DFT results

Compound & Space group & Theory & Result \\
\hline
Ir2 Nb1 Ni1 & P4/mmm & r²SCAN & V$_{zz}$ at the Nb nucleus -3.06 ×10²¹ V/m²; (V$_{xx}$ − V$_{yy}$)/V$_{zz}$ at the Nb site 0.00; magnitude of C$_{Q}$(Nb) 23.6 MHz; highest nuclear quadrupole resonance frequency of niobium 3.94 MHz; V$_{zz}$ at the Ni nucleus 0.13 ×10²¹ V/m²; (V$_{xx}$ − V$_{yy}$)/V$_{zz}$ at the Ni site 0.00 \\
La2PtCuAu & P21/m & r²SCAN & Im ε$_{inter}$ at ħω = 3 eV 11; Im ε$_{inter}$ at ħω = 5 eV 7.6 \\